Calculated properties

A C atom (in C4H11N; bonded to 3 C and N) of reacted tBuNH2 (bonded to the surface, from which Cl came loose) on silicon (100) surface in the 2×1 reconstruction with one chlorine atom bonded to each dimer atom (coverage 0.85 per nm²) was studied in HSE06 ΔSCF on r2SCAN+rVV10 geometries (remark: not checked against measurements; other products may be lower), where its core-level C 1s binding-energy shift (relative to C bonded to N and 3 C in gaseous tBuNH2) equals 0.66 eV.
Al(CH₃)₂Cl on the Al/Co-terminated (110) surface of CoAl at an initial PF₃ coverage of 3.3 nm⁻² (0.91 nm² cell) was studied in rev-vdW-DF2 (remark: this method missed its lab check on clean surfaces; an adsorbate has partly split; an adsorbed state may be short-lived; it may split as it lands), where its change in adsorbate binding energy from the clean surface (positive = weakened, negative = strengthened) equals 0.29 eV.
The etch step (*O)3SiF + H2O(g) → (*O)2SiF(OH) + *OH (H2O breaking the Si-O back bond; biaxially strained by -2%) on OH-terminated SiO₂(101) (α-cristobalite, single silanols, 4.9 OH nm⁻²) (1.57 nm² cell) was studied in HSE06-D3(BJ)//r2SCAN+rVV10 with a CCSD(T) cluster correction (remark: not checked against measurements), where its E_ads of the reactant (negative if bound) equals -0.65 eV and its energy of reaction (infinitely separated reactants to product) equals 0.10 eV.
Within RPBE, grain-boundary diffusion of F in the Σ9 (114)[11̄0] symmetric tilt boundary of bcc Mo (remark: the same calculation in r2SCAN missed its lab check) is found to have a [11̄0] diffusion activation energy, migration plus any defect formation of 0.76 eV, a [221̄] diffusion activation energy, migration plus any defect formation of 2.85 eV, a minimum activation energy over directions, referenced to bulk diffusion of 0.05 eV and a ΔQ + E_seg for the direction of lowest activation energy, with ΔQ = Qgb − Q_bulk of -2.47 eV.